{"formula": "ScFePt6", "sg": "P4/mmm", "xc": "r2SCAN", "logarithmic volume derivative of the magnetic moment": 0.54, "hydrostatic bulk modulus [GPa]": 232}
{"formula": "Ba2ZrTaS6", "sg": "R-3m", "xc": "r2SCAN", "electric field gradient Vzz at Zr [×10²¹ V/m²]": -6.16, "η of the EFG at Zr": 0.00, "Zr quadrupolar coupling magnitude [MHz]": 26.2, "highest NQR transition frequency for Zr [MHz]": 7.87}